Calculated properties

## a single Cu adatom on Cu(100) with Sn in a quarter of its top layer
DFT (PBEsol) results
remark: not checked against measurements; the adatom is partly embedded, or the surface buckles under it; the added element's arrangement is assumed
adatom migration barrier for hopping in the most favorable direction: 0.557 eV

## hydrogen-passivated germanium (001) 2×1 surface at −3.0% strain parallel to the surface, reaction H* + H* → H2(g) (recombinative desorption) with one atom from each of two neighbouring top atoms that aren't dimerised (GeH-H and GeH-H), slab model with a 2.41 nm² lateral cell
r2SCAN+rVV10 results
ZPE correction to the barrier: -0.14 eV
difference in zero-point energy between the separated products and the reactant state (products minus reactant): -0.13 eV

## a-In–Ga–Zn–O with cation ratio In:Ga:Zn = 2:2:1, Ga atom (bonded to 4 O at 1.80 to 1.89 Å) (the lower in coupling of 2 such), no defects, quench #2
LAK on r2SCAN geometries results
remark: such values missed their lab check; a learned potential made the glass
C_Q(⁷¹Ga): -24.7 MHz

## low-density amorphous InGaZnO4 (4.75 g/cm³), Ga atom (bonded to 4 O at 1.82 to 1.97 Å), no defects, quench #1
HSE06 on r2SCAN geometries results
remark: such values missed their lab check; a learned potential made the glass
C_Q(⁷¹Ga): 19.9 MHz

## the reaction CH3CHCH2* → CH2CHCH2* + H* on Rh(111) precovered with 9.9 CO per nm², 1.01 nm² cell
r2SCAN+rVV10//rev-vdW-DF2 results
remark: not checked against measurements; the slab's lower magnetic state isn't used
surface reaction energy ΔE, each adsorbate in its own cell: -0.30 eV

## gas-phase reaction Al(C2H5)2Br → Al(C2H5)Br + C2H5
r2SCAN+rVV10//PBE0-D3(BJ) results
remark: not checked against measurements
molar enthalpy of reaction at 298 K: 288.8 kJ mol⁻¹

## AlTi2C (No. 194), Mo diffusion via vacancies, substituting for Al, as a complex with a vacant Al site
r2SCAN meta-GGA results
remark: this method missed its lab check; an upper bound
Ea for diffusion at constant cv: 0.78 eV

## Hf0.5Zr0.5O2 in the tetragonal P42/nmc phase with 6.25% gadolinium and 6.25% tantalum substitution on the cation sublattice, zero pressure, one Hf14Zr14Gd2Ta2O64 SQS
DFT (PBEsol) results
remark: the same calculation in r2SCAN+rVV10 missed its lab check; linear only in small fields
orientationally averaged static dielectric constant, clamped cell: 57.7
smallest principal component of the clamped static dielectric tensor: 21.9
second-largest principal static permittivity at constant strain: 67.6
ε_max^S (static, largest principal value): 83.6

## the reaction Al(CH3CH(CH2)CH3)(N(CH3)2)* → Al(CH3CH(CH2)CH3)* + N(CH3)2* on Al/Sc-terminated Al3Sc(111)
harmonic transition-state theory on rev-vdW-DF2 results
remark: this method missed its lab check on barriers
log10(k1/s⁻¹), forward step, T = 200 °C: 5.8
log10(k1/s⁻¹), forward step, T = 300 °C: 7.1
log10(k1/s⁻¹), forward step, T = 400 °C: 8.0
log10 of the site-normalized backward rate constant in s⁻¹ at unit coverages, 300 °C: 10.1

## a-In–Ga–Zn–O with cation ratio In:Ga:Zn = 1:3:2, Ga atom (bonded to 5 O; 3.54 Å from the defect) at interstitial H (charge -1; as H on metal; nearest metals Zn at 1.6 Å, Ga at 1.8 Å, Zn at 2.8 Å, Zn at 2.9 Å and Ga at 2.9 Å)
LAK on r2SCAN geometries results
remark: such values missed their lab check; a learned potential made the glass; usually not the lowest form at this charge; the sign means little, as η is near 1
C_Q(⁷¹Ga): -20.7 MHz

## the reaction Ti(N(CH3)2)2(NH2)Cl2* → Ti(N(CH3)2)2(NH2)Cl* + Cl* on N/Ti-terminated TiN(100)
RPBE//rev-vdW-DF2 results
remark: this method puts whole depositions too far uphill
surface reaction energy ΔE, each adsorbate in its own cell: -0.17 eV

## precomplex for the vapor-phase conversion of HfI4 and Si(OOH)(OSiH3)3 into Hf(OOSi(OSiH3)3)I3 and HI, singlet; second reactant: a molecular model of a hydroperoxide; surface modeled: silica
PW6B95-D3(BJ)//ωB97X-D3(BJ) results
remark: not checked against measurements
relative enthalpy at 298 K (vs. separated reactants): -93.5 kJ mol⁻¹

## gas-phase dissociation Se(OMe)2 → Se(OMe) + OCH3
r2SCAN-D4//ωB97X-D3(BJ) results
remark: not checked against measurements
bond dissociation energy D_0: 2.24 eV

## surface reaction SiHI* → SiI* + H* on the Ni-terminated δ-Ni2Si(100) surface (axes b < a < c)
harmonic transition-state theory on optB88-vdW//rev-vdW-DF2 results
remark: the same calculation in rev-vdW-DF2 missed its lab check on barriers
log10(k1/s⁻¹), forward step, T = 200 °C: 11.1
log10(k1/s⁻¹), forward step, T = 300 °C: 11.5
log10(k1/s⁻¹), forward step, T = 400 °C: 11.8

## BH3-adsorbed hydroxylated anatase TiO2 (001) surface, 4.7 terminal OH groups/nm², coverage 0.78 × 10¹⁴ cm⁻², molecular state
ωB97M-V//r2SCAN+rVV10 results
remark: not checked against measurements; the real surface's reconstruction is left out; at best metastable, as a reacted form is lower in r2SCAN+rVV10
E(adsorbate/surface) − E(surface) − ½E(B2H6): -0.19 eV

## electron-induced loss of a singly charged oxygen cation from gas-phase COBr2 leaving neutral CBr2 and 2 free electrons
CCSD(T)//ωB97X-D3(BJ) results
remark: not checked against measurements
thermochemical threshold at 0 K: 20.68 eV

## neutral V atom interacting with a neutral Cr atom in vacuum, lowest-lying state found, classical elastic scattering, repulsive part of the interaction, vs. relative kinetic energy
scalar-relativistic LDA results
remark: not checked against measurements
momentum-transfer cross section at 100 eV: 2.71 Å²
momentum-transfer cross section at 300 eV: 1.74 Å²
momentum-transfer cross section at 1000 eV: 0.980 Å²
momentum-transfer cross section at 3000 eV: 0.487 Å²

## the gas-phase dissociation SiMe2Br2⁻ → SiMe2Br + Br⁻
ωB97M-V//ωB97X-D3(BJ) results
remark: not checked against measurements
0 K dissociation energy: 1.17 eV

## a-In–Ga–Zn–O with cation ratio In:Ga:Zn = 1:1:2, Zn atom (bonded to 4 O at 1.93 to 2.11 Å) (the lower in coupling of 2 such), no defects, quench #4
HSE06 on r2SCAN geometries results
remark: such values missed their lab check; a learned potential made the glass
⁶⁷Zn quadrupolar coupling constant C_Q: -25.8 MHz

## gaseous MnBr(CO)2⁻, quartet, anion of: bromodicarbonylmanganese
PBE0-D3(BJ)//ωB97X-D3(BJ) results
remark: the doublet is spin-contaminated, so the true gap may differ much; a ground state's spin is unsure
ΔEel(quartet → doublet): 0.36 eV

## t-HfO2 (101) slab in vacuum (P42/nmc, 5 cation layers), H2O adsorbed on both surfaces at 4 per 45 Å² each, indexed to lattice parameters 3.6, 3.6 and 5.2 Å
r2SCAN+rVV10 results
remark: not checked against measurements; it may have no barrier to the lower form; some molecules are loosely bound and turn easily; sensitive to the arrangement of H; only metastable
relative change in interlayer spacing from the bulk value for cation layers 1 and 2 (layer 1 at the face with the higher vacuum level): 0.7 %
relative change in interlayer spacing from the bulk value for cation layers 2 and 3 (layer 1 at the face with the higher vacuum level): 0.3 %
relative change in interlayer spacing from the bulk value for cation layers 3 and 4 (layer 1 at the face with the higher vacuum level): 0.2 %
relative change in interlayer spacing from the bulk value for cation layers 4 and 5 (layer 1 at the face with the higher vacuum level): 0.2 %

## initially bare Si0.5Ge0.5(100), with buckled dimers (p(2×2)), after adsorbing 8.2 F per nm², removal of one surface atom as SiF4(g), periodic surface cell, 1.23 nm² in area
RPBE//r2SCAN+rVV10 results
remark: not checked against measurements; a rebuilt layer, which a real surface needn't reach; an upper bound; one random arrangement of the alloy
lowest removal energy found among the sites, with any ligands supplied by the surface: 1.07 eV

## SiC (P63mc), Ti on Si's site at the Si core of the basal 90° Shockley partial, 4H polytype, Burgers vector 1/3⟨1-100⟩, line along ⟨11-20⟩, glide plane (0001), core structure: glide set, with the double-period reconstruction, one defect per 12.3 Å of line
r2SCAN meta-GGA results
shortest bond length of Ti at the dislocation core in the 0 charge state: 2.04 Å
net atomic charge of Ti at the dislocation core from Löwdin population analysis, charge state 0: 1.20 e
distance r from the core center, most stable site, charge state 0: 2.0 Å
excess Voronoi cell volume in the defect-free core at its preferred segregation site (charge state 0): 8.1 %

## splitting of SiF3–CH3 (a cluster mimicking low-k organosilica) at the Si–C bond by F⁻ in water, no further explicit waters, etchant at 1 mol/L, associative path
B3LYP-D4/C-PCM results
remark: this method missed its lab check; rough, as its top isn't a saddle; B3LYP-D4 and ωB97M-V disagree, so the saddle may be misplaced; with so few waters the separated reactants lie too high, so the etchant seems too reactive
ΔG at 25 °C from the lower to the upper of the two points defining the ωB97M-V barrier: 294.6 kJ mol⁻¹

## phenol adsorbed on bare CoSi2(111), ending in a Si-Co-Si trilayer, coverage 0.91 × 10¹⁴ cm⁻², molecular state
r2SCAN+rVV10 results
closest bonding distance of adsorbate C to surface Co: 2.17 Å
closest bonding distance of adsorbate C to surface Si: 1.96 Å
largest adsorption-induced change in C-C bond length: 0.104 Å

## an O vacancy near the interface of amorphous Al2O3 on amorphous SiO2, 1.2 Å into the amorphous Al2O3 from interface 2, at a site bonded to 2 Al, Fermi level at the VBM of amorphous Al2O3, against O2 molecules
r2SCAN meta-GGA results
remark: one site in one model; includes a wider rearrangement of the stack; not converged with the cell's size; a lower structure may be missing; not checked against measurements
formation energy of the defect with charge q = +2: 2.27 eV

## elementary step CH3CHCH* + * → CH3CCH* + H* on Al3Ti(110) with Al termination
r2SCAN+rVV10//rev-vdW-DF2 results
remark: not checked against measurements
surface reaction energy ΔE, each adsorbate in its own cell: 0.02 eV

## the gas-phase reaction AlH2(nPr) → AlH + C3H8
transition-state theory on r2SCAN-D4//PBE0-D3(BJ) results
remark: not checked against measurements
log10 k∞ (s⁻¹) at 200 °C: -11.8
log10 k∞ (s⁻¹) at 300 °C: -7.5
log10 k∞ (s⁻¹) at 400 °C: -4.5

## NbN (No. 187), substitutional Mo on the Nb site (Mo(Nb)), chemical-potential range limited by precipitation of the pure elements or by vacancies forming spontaneously, without other compounds as competing phases
PBEsol on r2SCAN geometries results
remark: not checked against measurements
dissolution energy of Mo from bulk Mo (Nb-rich): 1.24 eV
dissolution energy of Mo from bulk Mo (N-rich): -1.43 eV

## wurtzite AlN with Be on 2.08% of the cation sites and O on 2.08% of the anion sites, stress-free, one quasi-random Al47BeN47O cell
DFT (PBEsol) results
remark: not checked against measurements
a-axis lattice parameter: 3.110 Å
c-axis length: 4.971 Å

## wurtzite ZnO with Be on 8.33% of the cation sites, (0001) film at -3% biaxial strain, one quasi-random Zn44Be4O48 cell
r2SCAN+rVV10 results
remark: this method missed its lab check
εxx^∞ (x ⊥ c): 4.14
optical dielectric constant along the c-axis: 4.37

## BBB adsorbed on Ir(111)
rev-vdW-DF2 results
remark: this method missed its lab check
ΔE_form (ref. BH3(g) and H2(g)): -4.16 eV